With HSE06 hybrid DFT, we obtain for a pair made of N substituting for O and N substituting for O (NO–NO) in anatase TiO2 (charge-state-specific ground-state geometry) (remark: an unsure charge correction; the pair may not be bound; not checked against measurements) a ΔEf (q = -2, EF = E_VBM) at a hydrostatic volume change ΔV/V0 = +1.5% of -78 meV, a formation enthalpy change of the defect in charge state -2 with +2% equibiaxial strain in the (001) plane, Fermi energy at the valence-band edge of -338 meV and a ΔE_form (+1% strain, uniaxial stress ∥ [100], q = -2, EF at VBM, most stable orientation) of -64 meV.